{"compound": "orthorhombic SnSiO₄", "space_group": "Cmmm", "method": "PBEsol", "lowest optical phonon frequency at Γ (imaginary shown as negative) [1/cm]": 134.9}
{"compound": "orthorhombic InAlPSb", "space_group": "Pmm2", "method": "PBE", "lowest optical phonon frequency at Γ (imaginary shown as negative) [1/cm]": 65.89}
{"compound": "trigonal PbHgZnS₃", "space_group": "P3m1", "method": "MACE-MPA-0 (machine-learned potential)", "lowest optical phonon frequency at Γ (imaginary shown as negative) [1/cm]": 17.44}
{"compound": "tetragonal Cu₂CN₂", "space_group": "I4/mmm", "system": "ε_biax = -2.25% in the (100) plane", "method": "r2SCAN", "lowest optical phonon frequency at Γ (imaginary shown as negative) [1/cm]": 41.39}